Computed values

Q: What does r²SCAN+rVV10 give for the reaction Al(SCH3)3* → Al vacancy + Al(SCH3)3(g) at a top Al atom (originally bonded to 6 F) on α-AlF3(01-12) at its sixfold site (1.92 nm² cell) (remark: not checked against measurements; a state may be metastable)?
A: The desorption energy of the etch product is 4.55 eV.

Q: What does HSE06-D3(BJ)//r²SCAN+rVV10 give for the reaction Zr(NMe2)3* + F* → Zr vacancy + ZrF(NMe2)3(g) at a top Zr atom (originally bonded to 6 F) on β-ZrF4(-111) (1.80 nm² cell) (remark: not checked against measurements; a state may be metastable)?
A: The desorption energy of the etch product is 2.62 eV.

Q: What does r²SCAN+rVV10 give for the reaction La(SCH3)2* + Cl* → La vacancy + LaCl(SCH3)2(g) at a top La atom (originally bonded to 8 Cl) on LaCl3(10-10) slab (1.96 nm² supercell) (remark: not checked against measurements)?
A: The desorption energy of the etch product is 5.76 eV.

Q: What does RPBE//r²SCAN+rVV10 give for the reaction Hf(NMe2)* + 3 F* → Hf vacancy + HfF3(NMe2)(g) at a top Hf atom (originally bonded to 6 F; already out on the surface, 6.3 Å from its lattice site) on fluorinated (-111) surface of monoclinic HfO2 with 18.3 F atoms per nm² (on a reconstructed surface, cell area 1.31 nm²) (remark: not checked against measurements; includes a rearrangement of the surface; the surface has many rebuilt forms, and lower ones may exist; the surface is metastable, as it has a lower form)?
A: The desorption energy of the etch product is 0.27 eV.